DFT results

Hf3AlO (#63) | r²SCAN+rVV10 | cell volume per atom: 16.3 Å³ per atom
MnGa7(BF4)8 (#1) | DFT (r2SCAN) | cell volume per atom: 14.5 Å³ per atom
Mo27Si36C (#44), NM calculation | DFT (r2SCAN) | cell volume per atom: 13.6 Å³ per atom
Li5Mn9TiO20 (#1) | r²SCAN+U | cell volume per atom: 10.2 Å³ per atom